Calculated properties

When Hf5C4O (R-3m) is calculated with SevenNet-l3i5 (machine-learned potential) (remark: without LO-TO splitting), the top optical phonon is 696 cm⁻¹. When ZnRhSi2 (Pmmn) is calculated with PET-OMat-S (machine-learned potential) (remark: without LO-TO splitting), the top optical phonon is 428 cm⁻¹. When MoS₂SnTe₂ (P6̄m2) is calculated with LDA (remark: without LO-TO splitting), the top optical phonon is 329 cm⁻¹. We ran PET-OMat-S+D3(BJ) (machine-learned potential) on LiRbSe (P4/nmm) ([100] axis strained uniaxially by +2.4%) (remark: without LO-TO splitting) and found that its top optical phonon is 353 cm⁻¹. We ran LDA on BaHIS (P6₃mc) (remark: without LO-TO splitting) and found that its top optical phonon is 2535 cm⁻¹. When Fe₂MnNi₂Pd (P4mm) is calculated with PBEsol (remark: without LO-TO splitting), the top optical phonon is 284 cm⁻¹. We ran PET-OMAD-S (machine-learned potential) on In4GaAs4Sb (R3m) (remark: without LO-TO splitting) and found that its top optical phonon is 241 cm⁻¹. We ran N12 on CdPbSe₄Sn₂ (Cmmm) (remark: without LO-TO splitting) and found that its top optical phonon is 141 cm⁻¹. We ran HISS on Al₅Co₂Ni₂Rh (P4/mmm) (remark: without LO-TO splitting) and found that its top optical phonon is 454 cm⁻¹. We ran PET-OMat-S (machine-learned potential) on Ta3Co5 (Cmmm) (remark: without LO-TO splitting) and found that its top optical phonon is 238 cm⁻¹. We ran MACE-MPA-0 (machine-learned potential) on In₄Ni₃PtSr₄ (Pm) (remark: without LO-TO splitting) and found that its top optical phonon is 139 cm⁻¹. When CoCuSb (F4̄3m) is calculated with optPBE-vdW (remark: without LO-TO splitting), the top optical phonon is 212 cm⁻¹.